Calculated properties

Q: What does PBE+rVV10L give for orthorhombic ordered PbS0.5Se0.5 (Pmmn) (P = 1.5 GPa) (remark: doubtful: it includes the strain energy of another functional's geometry)?
A: The enthalpy difference with respect to the P4/nmm structure is -1.29 meV per atom.